Computed values

| Compound | Space group | Functional | Remark | Average electron effective mass [mₑ] |
|---|---|---|---|---|
| orthorhombic TiLi$_{2}$Cs$_{2}$Te$_{4}$ | C222, no. 21 | HSE06 | - | 1.57 |
| monoclinic BaSe$_{2}$Te | Cc, no. 9 | PBEsol | doubtful | 0.40 |